Calculated properties

We ran PBEsol on the band of the wag of NH2 bonded to two Hf (mixed with the twist of NH2 bonded to two Hf; 4 modes per cell) on aminated monoclinic HfO2(001), with 3.8 bridging NH2 and 3.8 bridging OH per nm² (1.1 nm² cell) (remark: such values missed their lab check in r2SCAN+rVV10) and found that its harmonic wavenumber (intensity-weighted mean) is 682 cm-1.
When the band of the C-H stretch of CH3 bonded to N (the lower in wavenumber of 2 such; 2 modes per cell) at the reacting site after the step N-H* + SiMe3(NMe2) → N-SiMe2(NMe2)* + CH4 on β-Si3N4(0001) (NH2: 6.0 nm⁻², NH: 6.0 nm⁻²) (1.5 nm² cell) is calculated with rev-vdW-DF2 (remark: such values missed their lab check in r2SCAN+rVV10; the product may have lower forms), the harmonic wavenumber (intensity-weighted mean) is 2841 cm-1.
We ran HSE06 at r2SCAN's lattice on interstitial C next to interstitial O in 4H-SiC (space group P63mc) (4H polytype, charge 0, C1 symmetry, local vibrational mode: the highest of 6) and found that its harmonic wavenumber is 1274 cm-1.
We ran HSE06-D3(BJ) on the band of the bend of NH bonded to three Al (the 3rd highest in wavenumber of 3 such; 2 modes per cell) at the reacting site after the step N-H* + HfCl4 → N-HfCl3* + HCl on AlN(10-10) passivated with one NH2 group on every outermost Al and one H atom on every outermost N (0.9 nm² cell) (remark: the product may have lower forms) and found that its harmonic wavenumber (intensity-weighted mean) is 951 cm-1.
When the band of the scissor of SiH2 bonded to C and Ge (one mode per cell) at the reacting site after the step SiH3CH3(g) → SiH2CH3* + H* (at two bonded surface atoms (bare Ge and bare Ge)) on otherwise hydrogen-covered germanium (110) face (1.4 nm² cell) is calculated with r2SCAN+rVV10 (remark: the product may have lower forms), the harmonic wavenumber is 935 cm-1 and the harmonic wavenumber with D in place of H is 686 cm-1.
When the band of the Si-O stretch of OH bonded to Si (mixed with the motion of the slab's own bonds; 3 modes per cell) at the reacting site before the step O-H* + SiH3(NiPr2) → O-SiH3* + HNiPr2 on amorphous SiO2 with 4.1 OH per nm² (1.5 nm² cell) is calculated with r2SCAN+rVV10 (remark: such values missed their lab check in r2SCAN+rVV10; one small patch, and a learned potential made the glass), the harmonic wavenumber (intensity-weighted mean) is 963 cm-1 and the harmonic wavenumber with D in place of H is 950 cm-1.
When the band of the bend of H bonded to two Si (one mode per cell) at the reacting site after the step SiH2Cl* → SiH* + HCl(g) (at two bonded surface atoms (Ge-SiH2Cl and Ge-H)) on otherwise hydrogen-covered silicon (110) face (1.3 nm² cell) is calculated with r2SCAN+rVV10 (remark: the product may have lower forms), the harmonic wavenumber is 679 cm-1 and the harmonic wavenumber with D in place of H is 489 cm-1.
When the H_i-Mg_Zn complex in IGZO (space group P2/m, #10) (Ga and Zn ordered in rows, charge +1, C1 symmetry, local vibrational mode: the highest of 3, mainly a stretch of O-H) is calculated with RPBE at r2SCAN's lattice, the harmonic wavenumber is 3531 cm-1.
We ran r2SCAN+rVV10 on the band of the antisymmetric C-H stretch of CH3 bonded to Ru and Si (2 modes per cell) at the reacting site before the step Cl* + SiMe3* → SiMe3Cl (earlier: SiMe3Cl dissociates at its bond to Cl) on adsorbate-free Ru(0001) (1.0 nm² cell) (remark: such values missed their lab check in r2SCAN+rVV10) and found that its harmonic wavenumber (intensity-weighted mean) is 3104 cm-1, its anharmonic wavenumber (Morse estimate) is 2974 cm-1 and its harmonic wavenumber with D in place of H is 2300 cm-1.
When gaseous BHFCl (name: chlorofluoroborane) is calculated with ωB97X-D3(BJ), the harmonic wavenumber (mode 1 of 6 in ascending order) is 397 cm-1, the harmonic wavenumber (mode 2 of 6 in ascending order) is 822 cm-1, the harmonic wavenumber (mode 3 of 6 in ascending order) is 861 cm-1, the harmonic wavenumber (mode 4 of 6 in ascending order) is 1103 cm-1, the harmonic wavenumber (mode 5 of 6 in ascending order) is 1325 cm-1 and the harmonic wavenumber (mode 6 of 6 in ascending order) is 2705 cm-1.
When the band of the O-H stretch of hydrogen-bonded OH bonded to two Al (the lower in wavenumber of 2 such; one mode per cell) at the reacting site after the step O-H* + Hf(OMe)4 → O-Hf(OMe)3* + MeOH on OH-terminated α-Al2O3(0001) with 15.3 bridging OH nm⁻² (1.4 nm² cell) is calculated with r2SCAN+rVV10 (remark: such values missed their lab check in r2SCAN+rVV10; the product may have lower forms), the harmonic wavenumber is 3289 cm-1 and the harmonic wavenumber with D in place of H is 2400 cm-1.
We ran ωB97X-D3(BJ) on gaseous SiFBr (name: bromofluorosilylene) and found that its harmonic wavenumber (mode 1 of 3 in ascending order) is 228 cm-1, its harmonic wavenumber (mode 2 of 3 in ascending order) is 436 cm-1 and its harmonic wavenumber (mode 3 of 3 in ascending order) is 861 cm-1.
We ran HSE06 at r2SCAN's lattice on Al on Ga's site next to interstitial Ga in beta-Ga2O3 (space group C2/m) (charge +1, at a 4-fold site of Ga, Cs symmetry, local vibrational mode: the only one) (remark: its lab check passed, but had no case like this; the structure may be metastable in r2SCAN) and found that its harmonic wavenumber is 894 cm-1.
We ran ωB97X-D3(BJ) on gaseous SbH3⁻ (doublet, anion of: antimony trihydride) (remark: the ion is at best metastable) and found that its harmonic wavenumber (mode 1 of 6 in ascending order) is 497 cm-1, its harmonic wavenumber (mode 2 of 6 in ascending order) is 721 cm-1, its harmonic wavenumber (mode 3 of 6 in ascending order) is 795 cm-1, its harmonic wavenumber (mode 4 of 6 in ascending order) is 1020 cm-1, its harmonic wavenumber (mode 5 of 6 in ascending order) is 1313 cm-1 and its harmonic wavenumber (mode 6 of 6 in ascending order) is 1893 cm-1.
When a gain peak (mostly the symmetric C-H stretch of CH3 bonded to Si; the higher in wavenumber of 2 such) in the infrared difference spectrum (after less before, reacting groups only, field normal to the surface, 20 cm-1 line width) of the step O-H* + SiMe3(NMe2) → O-SiMe3* + HNMe2 on bixbyite In2O3(111) hydroxylated to 3.4 bridging OH groups per nm² (1.8 nm² cell) is calculated with r2SCAN+rVV10 (remark: such values missed their lab check in r2SCAN+rVV10; noisy force constants; the product may have lower forms), the harmonic wavenumber is 2999 cm-1.
When interstitial H in zinc-blende ZnSe (space group F-43m) (charge +1, C3v symmetry, local vibrational mode: the 2nd highest of 2, a bend or wag of H across its bond to Se, 2-fold degenerate) is calculated with RPBE at r2SCAN's lattice, the harmonic wavenumber (64-site cell, one k-point) is 412 cm-1.